reaction RhO(hfac)* → Rh(hfac)* + O* on Rh(111), hfac: hexafluoroacetylacetonate
functional: optB88-vdW//rev-vdW-DF2
remark: the same calculation in rev-vdW-DF2 missed its lab check
ETS − EIS, with the adsorbed reactant as initial state: 0.52 eV

the reaction MoOCl4* → MoCl4* + O* on Si-terminated tetragonal MoSi2(112)
functional: optB88-vdW//rev-vdW-DF2
remark: the same calculation in rev-vdW-DF2 missed its lab check; the surface itself rearranges; an earlier saddle may be higher; it probably has a faster way to split; only an estimate, as no saddle converged; further bonds break past the saddle
ETS − EIS, with the adsorbed reactant as initial state: 0.18 eV
energy of the activated complex relative to the reactant in the gas phase: -2.79 eV